DFT results

tetragonal CoPtNi$_2$Al$_4$ (P4mm), (110) surface plane, 10.2 Å thick layer / DFT-PBEsol / electron work function 4.9 eV